Calculated properties

Within r²SCAN on HSE06 geometries, H in an interstitial position neighboring substitutional La on the Hf site in HfZrO$_4$ [No. 7] (polar orthorhombic phase, Hf and Zr in alternate (001) planes, charge -1, spin 1/2, about C1 symmetry, nucleus: O with 1 Hf at 2.10 Å, 2 Zr at 2.12 to 2.20 Å and 1 La at 2.50 Å, 2.2 Å from the atom with the most spin) (remark: this charge is never the stable one) is found to have a quadrupole coupling eQVzz/h of ¹⁷O of 1.86 MHz and a net spin on the atom (in its Voronoi cell) of 0.053 electrons. the gas-phase dissociative ionization e⁻ + VCpF → VCp⁺ + F + 2 e⁻ was studied in ωB97M-V//ωB97X-D3(BJ) (remark: not checked against measurements), where its thermochemical threshold energy at 0 K equals 12.23 eV. Within hybrid DFT (HSE06), a missing Ga atom neighboring substitutional Si on the As site in GaAs (total spin moment of 0 μB in the 0 charge state and 1 μB in the -1 charge state) (remark: it has rearranged away from the named sites; the same atoms are lower as another defect; one charge is never the lowest (negative U)) is found to have a transition level above valence band (0/-1) of 0.68 eV and a transition level below conduction band (0/-1) of 0.67 eV. Within B3LYP-D4/C-PCM, NH$_4$⁺-assisted cleavage by F⁻ of the Si–O bond in a Si(OSiH$_3$)(OH)$_2$-OH cluster representing SiO$_2$ in water (with 3 extra water molecules treated explicitly, 1 mol L⁻¹ preassembled etchant, via an associative pathway) (remark: this method missed its lab check) is found to have a Gibbs energy rise at 25 °C (between the two points that set ωB97M-V's barrier) of 63.1 kJ/mol. Within DFT-PBEsol, the band of the wag of CH2 bonded to C and Ru (2 modes per cell) at the reacting site after the step Ru(dmbd)(CO)3 → Ru(dmbd)(CO)2* + CO* (dmbd = 2,3-dimethylbutadiene) on bare (110)-oriented W (1.1 nm² supercell) (remark: such values missed their lab check in r2SCAN+rVV10; the product may have lower forms) is found to have a harmonic wavenumber (intensity-weighted mean) of 901 cm-1. An In atom (bonded to 5 O; 3.38 Å from the defect) at interstitial H (charge +1; as a hydroxyl; nearest metals Ga at 2.5 Å, In at 2.7 Å, In at 2.8 Å, Ga at 3.1 Å and In at 3.1 Å) in indium gallium oxide (amorphous, 2 In per 1 Ga) was studied in HSE06 on r²SCAN geometries (remark: such values missed their lab check, which had only other elements; a learned potential made the glass; includes a lasting rearrangement of the glass), where its quadrupole coupling C_Q of ¹¹⁵In equals 83 MHz. A metal with a share of the trapped electrons at an O vacancy holding one H (charge -1; with two electrons trapped on metals) in amorphous oxide with a metal composition of In:Ga:Zn = 1:4:1 was studied in r²SCAN ΔSCF (remark: not checked against measurements; a learned potential made the glass; some sites may ionize in a larger cell; some sites include a lasting rearrangement of the glass; most sites are probably less stable than at charge +1), where its scatter (1σ) of the core-level Ga 2p binding-energy shift (over 31 sites where that is Ga) equals 0.28 eV, its scatter (1σ) of the core-level In 3d binding-energy shift (over 11 sites where that is In) equals 0.40 eV and its scatter (1σ) of the core-level Zn 2p binding-energy shift (over 4 sites where that is Zn) equals 0.37 eV. Within ωB97M-V/SMD//B3LYP-D4, the breaking of the Si-N bond by HF$_2$⁻(aq) in SiN_x modeled as the cluster SiF$_3$-NHSiH$_3$ (with 6 extra explicit water molecules and 1 M etchant, via an associative route) (remark: this method missed its lab check) is found to have a Gibbs energy of the reactant complex relative to the separated reactants (25 °C) of 33.3 kJ/mol, a Gibbs energy of the first intermediate relative to the separated reactants (adduct, 25 °C) of 7.4 kJ/mol, a Gibbs energy of the second transition state relative to the separated reactants (4 H transfers, 25 °C) of 12.7 kJ/mol, a Gibbs energy of the second intermediate relative to the separated reactants (adduct, 25 °C) of 6.5 kJ/mol, a Gibbs energy of the third transition state relative to the separated reactants (2 H transfers, 25 °C) of 11.6 kJ/mol and a Gibbs energy of the third intermediate relative to the separated reactants (adduct, 25 °C) of -4.8 kJ/mol. An O atom (bonded to 1 In and 3 Zn; 2.74 Å from the defect) at interstitial H (charge -1; as H on metal; nearest metals Zn at 1.6 Å, In at 2.2 Å, Zn at 2.4 Å, In at 3.1 Å and Zn at 3.1 Å) in indium zinc oxide (amorphous, 1 In per 2 Zn) was studied in DFT (r2SCAN) (remark: not checked against measurements; a learned potential made the glass; usually not the lowest form at this charge; without the cell's charged background, about 0.2 eV higher per unit of positive charge; with the core hole its sign may differ), where its initial-state O 1s binding-energy shift (relative to its element's mean in the defect-free film) equals 0.37 eV and its initial-state O 1s binding-energy shift (relative to the same atom without the defect) equals -0.01 eV. hydroxylated α-Al2O3(1-102), with 4.1 terminal OH and 4.1 bridging OH per nm², after replacing 5.8 OH per nm² by Br (surface unit cell of 1.22 nm²) was studied in r²SCAN+rVV10 (remark: a rebuilt layer, which a real surface needn't reach; from a provisional projection; the starting surface has a lower form), where its mean ICOHP of the intact back bonds to O before the modification (surface Al bonded to 1 Br of the added atoms) equals -4.71 eV and its mean ICOHP of the intact back bonds to O after the modification (surface Al bonded to 1 Br of the added atoms) equals -4.38 eV. Within PBEsol on HSE06 geometries, an O vacancy (charge +1; spin moment 1 μB; 5.9 Å into the monoclinic HfO2 from the interface; nearest its centre are Hf at 2.1 Å, Hf at 2.2 Å and Hf at 2.2 Å) in a stack of amorphous SiO$_2$ with a monoclinic HfO$_2$(001) overlayer (remark: atoms' shifts narrowly missed their lab check; one small model of the interface) is found to have an initial-state O 1s binding-energy shift caused by the defect (one atom 2.7 Å from the defect's centre, the higher in value of 2 sorts there) of 0.33 eV, an initial-state O 1s binding-energy shift caused by the defect (one atom 2.8 Å from the defect's centre) of 0.28 eV, an initial-state O 1s binding-energy shift caused by the defect (mean over 3 atoms 2.9 Å from the defect's centre) of 0.23 eV, an initial-state O 1s binding-energy shift caused by the defect (one atom 3.0 Å from the defect's centre) of 0.21 eV, an initial-state O 1s binding-energy shift caused by the defect (one atom 3.4 Å from the defect's centre) of 0.18 eV and an initial-state Hf 4f binding-energy shift caused by the defect (one atom 3.6 Å from the defect's centre) of 0.15 eV. A random atom in indium zinc oxide (amorphous, 1 In per 5 Zn) (no defects) was studied in r²SCAN ΔSCF (remark: not checked against measurements; a learned potential made the glass), where its core-level O 1s binding-energy shift (relative to its element's mean in the defect-free film, mean over the 20 sites where it's bonded to 1 In and 3 Zn) equals -0.02 eV, its core-level O 1s binding-energy shift (relative to its element's mean in the defect-free film, mean over the 16 sites where it's bonded to 4 Zn) equals 0.01 eV, its core-level Zn 2p binding-energy shift (relative to its element's mean in the defect-free film, mean over 12 sites) equals -0.01 eV, its core-level Zn 2p binding-energy shift (relative to its element's mean in the defect-free film, lowest of 12 sites) equals -0.21 eV, its core-level Zn 2p binding-energy shift (relative to its element's mean in the defect-free film, highest of 12 sites) equals 0.25 eV and its scatter (1σ) of the core-level Zn 2p binding-energy shift (over 12 sites) equals 0.16 eV. Within HSE06 + a hydrogenic model with r²SCAN's band mass, substitutional Er on the Zn site in MgZn$_7$Se$_8$ [No. 216] (ordered compound, not a random alloy, Wyckoff site 4b, 4 × Se at d$_{avg}$ = 2.47 Å) (remark: the host's gap may be too narrow; this method missed its lab check; 4f levels left out) is found to have a transition level above valence band (+1/0) of 2.47 eV and a transition level below conduction band (+1/0) of 0.02 eV. Within hybrid DFT (HSE06), Au in an interstitial position in zincblende BP (remark: a lower state may be missing; this method missed its lab check) is found to have a highest stable charge of 1 e and a lowest stable charge of -1 e. Within hybrid DFT (HSE06), Tc on Ge's site in rutile GeO2 [P42/mnm] (charge 0, spin 3/2, about D2h symmetry, nucleus: O with 3 Ge at 1.88 to 1.91 Å, 3.93 Å from the atom with the most spin, mean of 8 alike) is found to have a principal ¹⁷O hyperfine value (smallest in size) of -0.39 MHz, a principal ¹⁷O hyperfine value (middle in size) of -0.42 MHz, a principal ¹⁷O hyperfine value (largest in size) of -1.17 MHz and a core-polarization part of the isotropic ¹⁷O hyperfine coupling of 0.08 MHz. Substitutional Cd on the Ga site neighboring substitutional As on the N site in GaN (charge 0, spin 1/2, about Cs symmetry, nucleus: Ga with 3 N at 1.92 to 1.94 Å and 1 As at 2.28 Å, 2.28 Å from the atom with the most spin) was studied in DD-PBE0 on HSE06 geometries, where its quadrupole coupling eQVzz/h of ⁶⁹Ga equals 17.2 MHz and its net spin on the atom (in its Voronoi cell) equals 0.009 electrons. gas-phase protolytic ligand exchange between NbI5 and (CH3)2NNH2 forming Nb(CH3N(CH3)NH)I4 and HI was studied in PW6B95-D3(BJ)//ωB97X-D3(BJ) (remark: the same calculation in ωB97M-V missed its lab check on transition metals' reaction enthalpies), where its reaction enthalpy at 298 K equals -35.1 kJ/mol. a silicon dangling bond back-bonded to three silicon atoms near the interface of HfSiO$_4$ with Si(001) (0.5 Å into the Si from interface 2, the lower (001) face of Si against HfSiO4, total charge 0, reaction: Si• + HCl → Si-Cl + H) was studied in hybrid DFT (HSE06) (remark: one path at one site in one model; a route with other bond changes is lower; the released atom ends up bonded, not free; not checked against measurements), where its energy of the transition state relative to the neutral dangling bond alone and HCl in the gas equals 1.05 eV. F in an interstitial position neighboring a monovacancy in Ge (at the measured lattice, charge 0, spin 1/2, about Cs symmetry, nucleus: Ge with 4 Ge at 2.45 Å, 4.0 Å from the atom with the most spin) was studied in DD-PBE0 on HSE06 geometries (remark: sensitive to the k-mesh), where its net spin on the atom (in its Voronoi cell) equals 0.043 electrons. Within hybrid DFT (HSE06), one added water molecule (whole or as two hydroxyls) in amorphous In-Ga-Zn oxide (In:Ga:Zn = 1:1:4) (mean over sites beside voids) (remark: a learned potential made the glass; not checked against measurements, and a related check on crystals missed) is found to have an energy as two hydroxyls less that as the whole molecule of -0.58 eV. Within DFT-PBEsol, the band of the bend of OH bonded to two Hf (mixed with the Hf-O stretch of OH bonded to two Hf; the lower in wavenumber of 2 such; one mode per cell) at the reacting site before the step O-HfCl3* + H2O → O-HfCl2(OH)* + HCl (earlier: HfCl4 binds at O-H and loses Cl as HCl) on OH-covered monoclinic HfO$_2$(-111) (2.3 terminal OH nm⁻², 2.3 bridging OH nm⁻²) (1.3 nm² supercell) (remark: such values missed their lab check in r2SCAN+rVV10) is found to have a harmonic wavenumber of 469 cm-1. Cr on Si's site in 3C-SiC [F-43m] (3C polytype, charge +1, spin 1/2, about D2d symmetry, nucleus: C with 1 Cr at 1.90 Å and 3 Si at 1.90 to 1.92 Å, 1.9 Å from the atom with the most spin, mean of 4 alike) was studied in DD-PBE0 on HSE06 geometries, where its isotropic ¹³C hyperfine coupling a equals -23.9 MHz, its axial ¹³C hyperfine coupling b (A∥ = a + 2b) equals 2.24 MHz and its net spin on the atom (in its Voronoi cell) equals -0.042 electrons. Within DFT (r2SCAN), a Zn atom (bonded to 4 O at 1.95 to 2.01 Å) in amorphous oxide with a metal composition of In:Ga:Zn = 5:1:6 (defect-free quenched configuration #5) (remark: such values missed their lab check; a learned potential made the glass) is found to have a quadrupole coupling C_Q of ⁶⁷Zn of 11.2 MHz and a field-gradient asymmetry η of 0.60. Within DFT-PBEsol, perovskite CaTiO3 with 1 Zn for Ti and 2 Nb for Ti in 8 formula units (lowest arrangement found, stress-free, space group P1, pseudocubic axes a ≤ b ≤ c) (remark: not checked against measurements) is found to have a lattice constant a of 3.826 Å, a lattice constant b of 3.842 Å, a lattice constant c of 3.857 Å, a volume per formula unit of 56.68 Å³, a mean bond angle at the anions that join octahedra of 151.6 degrees and a largest deviation of a cell angle from 90° of 1.5 degrees. amorphous Ti$_{72}$Al$_{18}$O$_{10}$ (a-Ti$_{72}$Al$_{18}$O$_{10}$) (generated by melt quenching) was studied in r²SCAN on PBEsol geometries (remark: a learned potential made the glass), where its density of states at the Fermi level equals 0.91 states/(eV atom). H in an interstitial position neighboring H in an interstitial position in CuAu-I ordered InGaAs$_2$ (layer-by-layer In/Ga ordering on (001) in place of the nearly random real alloy, charge q = 0, Cs-symmetric) was studied in RPBE at r²SCAN's lattice, where its bond length H-H (at the defect, 64-site cell, one k-point) equals 0.756 Å. Si on Al's site next to a vacancy of La in rhombohedral LaAlO3 [R-3c] (in its lowest form at each charge) was studied in HSEsol (remark: its two charges lie on unlike sites or axes; not checked against measurements), where its transition level above valence band (-1/-2) equals 0.61 eV. calcium- and zirconium-codoped wurtzite AlN, with 16.7% and 16.7% of cation sites occupied, respectively ((0001) epitaxial film, biaxial strain of +3%, alloy modelled by one Al$_{32}$Ca$_8$Zr$_8$N$_{48}$ SQS, spatially uniform P reversal passing through hexagonal BN-like layers) was studied in DFT (r2SCAN) (remark: not checked against measurements), where its switching barrier equals 161.7 meV per formula unit, its energy of the reversed state relative to the start, with the dopants left in place equals -16.7 meV per formula unit and its spontaneous polarization (half the charge switched along c) equals 94.5 μC/cm². Within r²SCAN-D4/SMD//B3LYP-D4, the aqueous reaction of [GeF$_4$-F]⁻ with H2O, aided by HF, that breaks the Ge–F bond (with 3 extra explicit water molecules and 1 M etchant, via an associative route) (remark: this method missed its lab check; the change with temperature is unreliable) is found to have a log10 of the Eyring rate per bond in s⁻¹ (80 °C, 1 mol/L of etchant) of 2.5. Within rev-vdW-DF2, the band of the Si-O stretch of OH bonded to Si (mixed with the motion of the slab's own bonds; the 3rd highest in wavenumber of 3 such; one mode per cell) at the reacting site after the step O-H* + HfCl4 → O-HfCl3* + HCl on α-quartz SiO$_2$(10-10) surface with 7.6 vicinal silanols/nm² (1.3 nm² supercell) (remark: not checked against measurements; the product may have lower forms) is found to have an infrared intensity (per cell, field normal to the surface) of 5.8 km/mol. Within TASK, a Ga dangling bond (backed by three N) with added OH near the interface of Si3N4 on the polar faces of Al0.25Ga0.75N (0.6 Å into the Al0.25Ga0.75N from interface 1, the metal face, (0001), of Al0.25Ga0.75N against Si3N4) (remark: one site in one model; a metastable level in HSE06; the glass itself may hold the carrier; a lower structure may be missing; the passivant also bonds to other atoms; the carrier is trapped on other atoms nearby; its depth differs with its charge; the same calculation in HSE06 missed its lab check) is found to have a transition level above valence band of Al0.25Ga0.75N (+2/+1) of 0.28 eV, a transition level above valence band of Al0.25Ga0.75N (+2/0) of 0.28 eV and a transition level above valence band of Al0.25Ga0.75N (+1/0) of 0.28 eV. The band of the rock of CH3 bonded to C (mixed with the skeletal bend at Mo bonded to three N and Si; skeletal bend at C bonded to three C and N; the 4th highest in wavenumber of 5 such; one mode per cell) at the reacting site after the step Si-H* + Mo(NtBu)2(NMe2)2 → Si-Mo(NtBu)2(NMe2)* + HNMe2 on Si(100)-(2×1)-H phase with all dimers doubly occupied as H–Si–Si–H (1.2 nm² supercell) was studied in DFT-PBEsol (remark: not checked against measurements; the product may have lower forms; rough, from few k-points), where its infrared intensity (per cell, summed over both in-plane directions) equals 0.2 km/mol.